Calculations on cubic Ni₇Ir (#225) with PBEsol+SOC yield a density of states within about 0.2 eV of the Fermi level of 1.798 states/eV per atom, a largest spin moment on one atom of 0.778 μB and a largest orbital moment on one atom, in size of 0.068 μB.